Simulation summary

1. CH₂NCH* → CHNCH* + H* on Ir(111): RPBE//rev-vdW-DF2 intrinsic activation energy of the surface step, from the adsorbed reactant 0.87 eV
2. NH₂N* → NHN* + H* on Mo(111): r²SCAN+rVV10//rev-vdW-DF2 (remark: the same calculation in rev-vdW-DF2 missed its lab check) intrinsic activation energy of the surface step, from the adsorbed reactant 0.87 eV
3. the reaction cyclo[CH2CH2CH2CH2CH]* → cyclo[CH2CH2CH2CHCH]* + H* on Rh(111): r²SCAN+rVV10//rev-vdW-DF2 (remark: the same calculation in rev-vdW-DF2 missed its lab check; the saddle is mainly another motion than the bond's breaking; the slab's lower magnetic state isn't used) intrinsic activation energy of the surface step, from the adsorbed reactant 0.22 eV
4. the reaction CH3CO* → CH3* + CO* on Ru(0001): r²SCAN+rVV10//rev-vdW-DF2 (remark: the same calculation in rev-vdW-DF2 missed its lab check) intrinsic activation energy of the surface step, from the adsorbed reactant 0.83 eV
5. reaction Al(N(CH3)2)2(dmap)* → Al(N(CH3)2)2* + dmap* on Al/Ni-terminated NiAl(110), dmap: 1-dimethylamino-2-propoxide: r²SCAN+rVV10//rev-vdW-DF2 (remark: the same calculation in rev-vdW-DF2 missed its lab check) intrinsic activation energy of the surface step, from the adsorbed reactant 1.13 eV, apparent activation energy relative to the gas-phase reactant -1.55 eV
6. formation of B* and N* from BN* on the Si-terminated IrSi(011) slab (bulk lattice parameters b < a < c): optB88-vdW//rev-vdW-DF2 (remark: the same calculation in rev-vdW-DF2 missed its lab check) intrinsic activation energy of the surface step, from the adsorbed reactant 2.85 eV
7. decomposition of adsorbed C₂H₅ to adsorbed CH₃CH and adsorbed H on the silicon-terminated (10-11) face of hexagonal MoSi₂: optB88-vdW//rev-vdW-DF2 (remark: the same calculation in rev-vdW-DF2 missed its lab check) intrinsic activation energy of the surface step, from the adsorbed reactant 0.84 eV
8. the reaction AlH(CH3)Br* → AlHBr* + CH3* on Al-terminated γ-TiAl(110): rev-vdW-DF2 (remark: this method missed its lab check) intrinsic activation energy of the surface step, from the adsorbed reactant 0.41 eV, apparent activation energy relative to the gas-phase reactant -1.42 eV